compound  symmetry  system  functional  electronic density of states near the Fermi level (within about 0.4 eV) [states/eV per atom]
ordered Hf0.5Ti0.5C  P4/nmm, #129  neutral Hf vacancy (V(Hf)), 32-atom cell  WC  0.241